{"formula": "gaseous IrOI2", "case": "name: diiodooxoiridium", "xc": "binary-encounter-Bethe (BEB) theory on Hartree-Fock orbitals with an ωB97M-V threshold", "remark": "not checked against measurements; Hartree-Fock's electronic state may differ from DFT's", "electron-impact TICS at 70 eV [Å²]": 15.2, "electron-impact TICS at 100 eV [Å²]": 14.5, "electron-impact TICS at 200 eV [Å²]": 11.2, "electron-impact TICS at 500 eV [Å²]": 6.52, "electron-impact TICS at 1000 eV [Å²]": 3.94}